Calculated properties

monoclinic Ga$_{2}$O$_{3}$, substitutional Mg on the Ga site next to substitutional Si on the Ga site (MgGa–SiGa), charge +1, spin 1/2, on the Ga site with 4 O at a mean 1.84 Å and the Ga site with 6 O at a mean 2.00 Å, about C1 symmetry, nucleus: Ga with 6 O at 1.94 to 2.09 Å, 2.09 Å from the atom with the most spin | DD-PBE0 on HSE06 geometries | C$_{Q}$(⁶⁹Ga) 20.0 MHz | spin density integrated over the atom's Voronoi cell -0.006 electrons
GaN, substitutional Cd on the Ga site next to substitutional Zn on the Ga site (CdGa–ZnGa), charge 0, spin 1, about C1 symmetry, nucleus: Ga with 4 N at 1.93 to 1.95 Å, 1.93 Å from the atom with the most spin, mean of 2 alike | DFT-HSE06 (remark: the sign means little, as η is near 1) | C$_{Q}$(⁶⁹Ga) -6.23 MHz | asymmetry of the EFG tensor 0.93